Q: What does HSE03 give for La₈Ir₅Ni (I-4, tetragonal)?
A: The average DOS within approximately ±0.4 eV of the Fermi level is 0.443 states/eV per atom.

Task: estimate the HLE16 result for the (110) facet of Ga₂SnTe (I-42d, tetragonal) (6.5 Å film).
Answer: theoretical band gap 0.51 eV

Q: What does r2SCAN meta-GGA give for neutral interstitial Li in NaIrS₂ (P-3m1, trigonal) (36-atom cell)?
A: The largest displacement of a host atom is 0.172 angstrom.

Q: What does r2SCAN-L give for a Pb-on-vanadium substitution in ilmenite-type CuVO₃ (R-3, rhombohedral) (1 in 8)?
A: The theoretical HOMO-LUMO energy gap ΔEHL is 0.000 eV.

Q: What does BEEF-vdW give for Y₂Sc₂CSb₂ (I4/mmm, tetragonal)?
A: The average DOS within approximately ±0.4 eV of the Fermi level is 0.721 states/eV per atom.

Q: What does r2SCAN+rVV10 give for La₂ScIr₄Sb₃ (C222, orthorhombic)?
A: The average DOS within approximately ±0.4 eV of the Fermi level is 0.576 states/eV per atom.

Task: estimate the r2SCAN+D3(BJ)-ATM result for α-Cu₂As₂O₇ (remark: not the ground state).
Answer: maximum atom-resolved spin moment 0.729 μB

Q: What does HSE06 hybrid DFT give for K₂LiRhF₆ (Fm-3m, cubic)?
A: The formation energy per atom is -2.61 eV per atom.

Task: estimate the SevenNet-l3i5 (machine-learned potential) result for ordered NiZr₀.₈₇₅Ti₀.₁₂₅ (I4/mmm, tetragonal).
Answer: atomic volume 16.3 Å³ per atom

Q: What does HSE06 hybrid DFT give for the (11-20) surface of MgBiO3 (R-3) (5.6 Å film)?
A: The theoretical band gap is 3.04 eV.

Task: estimate the HISS result for the (110) facet of CaZnIn₄ (Cmcm, orthorhombic) (4.3 Å film) (remark: doubtful: it includes the strain energy of another functional's geometry).
Answer: E_surf 0.61 J/m2

Q: What does HSE06 hybrid DFT give for VPd₆Au₂ (C2/m, monoclinic)?
A: The net magnetization is 0.22 μ_B/atom.

Q: What does r2SCAN+D3(BJ)-ATM give for the neutral H vacancy in ScHCl (R-3m, rhombohedral) (24-atom cell, from the pure elements) (remark: doubtful: it includes the strain energy of another functional's geometry)?
A: The formation enthalpy is 1.05 eV.

Q: What does HSE06 hybrid DFT give for Nb substituting for Au in A15 Ta3Au (Pm-3n) (1 in 8) (remark: doubtful: it includes the strain energy of another functional's geometry)?
A: The energy of substitution is -0.88 eV.

Task: estimate the PET-OMat-S (machine-learned potential) result for Pd₈InAl₂ (C2/m, monoclinic).
Answer: Hill-averaged shear modulus GH 40.91 GPa, modulus of elasticity (Hill average) 112.0 GPa, Hill-averaged Poisson ratio 0.368, longitudinal sound speed in the polycrystalline material 4.448 km s⁻¹, S-wave velocity of the polycrystalline material 2.030 km s⁻¹ and Debye temperature ΘD from the average sound velocity 273.1 K

Task: estimate the HSE06 hybrid DFT result for the (010) surface of Zr2TiC2 (C2/m) (4.7 Å film).
Answer: electron work function 3.49 eV

Q: What does r2SCAN+SOC give for Ti2MnIn (P4/mmm)?
A: The average DOS within approximately ±0.4 eV of the Fermi level is 0.524 states/eV per atom.

Q: What does rev-vdW-DF2 give for ordered Ge₀.₁₂₅Si₀.₈₇₅ (Pmn2₁, orthorhombic)?
A: The theoretical largest gap near EF is 0.508 eV and the theoretical HOMO-LUMO energy gap ΔEHL is 0.508 eV.

Q: What does r2SCAN+SOC give for CaLaSe₂ (P4/mmm, tetragonal)?
A: The average DOS within approximately ±0.4 eV of the Fermi level is 0.358 states/eV per atom.

Q: What does HSE06 hybrid DFT give for the (100) facet of Cs₂PbBr₄ (C2/m, monoclinic) (18.7 Å film)?
A: The E_surf is 0.12 J/m2.

Q: What does DFT-LDA give for the (11-20) facet of ordered Sc₀.₄In₀.₆N (R3m, rhombohedral) (7.0 Å film) (remark: doubtful: it includes the strain energy of another functional's geometry)?
A: The E_surf is 1.66 J/m2.

Task: estimate the DFT (PBEsol) result for Y3ScO (R-3m).
Answer: average DOS within approximately ±0.4 eV of the Fermi level 1.125 states/eV per atom

Q: What does DFT (PBEsol) give for the (010) facet of Ba₄GeBr₄ (C2/m, monoclinic) (9.5 Å film)?
A: The E_surf is 0.39 J/m2.

Task: estimate the HISS result for a sheet of H2Cd2O3.
Answer: ionization potential 5.07 eV

Task: estimate the PET-OMAD-S (machine-learned potential) result for RuInPb (Imma, orthorhombic).
Answer: formation energy per atom 0.22 eV per atom

Q: What does GAM give for the (110) facet of K₂GeF₆ (Fm-3m, cubic) (8.7 Å film)?
A: The theoretical lowest direct bandgap is 6.312 eV.

Task: estimate the vdW-DF-C09 result for the (11-20) surface of PdNi5 (P-6m2) (5.1 Å film).
Answer: net magnetization 0.64 μ_B/atom

Task: estimate the r2SCAN meta-GGA result for the neutral Te vacancy in Ba₂AgCuTe₂F₂ (P-4m2, tetragonal) (32-atom cell, from the pure elements).
Answer: formation enthalpy 2.03 eV

Q: What does r2SCAN meta-GGA give for SrIrSi₃ (Fmm2, orthorhombic)?
A: The average DOS within approximately ±0.4 eV of the Fermi level is 0.361 states/eV per atom.

Task: estimate the mBEEF result for a neutral Hf-on-Cu antisite in MgHfCuZn (F-43m, cubic) (32-atom cell, from the pure elements) (remark: doubtful: it includes the strain energy of another functional's geometry).
Answer: formation enthalpy 1.81 eV

Task: estimate the EAM (force field) result for TiTaCu (P4/nmm, tetragonal).
Answer: Hill-averaged shear modulus GH 39.95 GPa, modulus of elasticity (Hill average) 106.5 GPa, C11 119.6 GPa, C12 93.71 GPa, C13 97.28 GPa and C33 152.5 GPa

Q: What does vdW-DF-cx give for the (11-20) surface of ScMoO2 (R-3m) (7.6 Å film)?
A: The average DOS within approximately ±0.2 eV of the Fermi level is 0.424 states/eV per atom.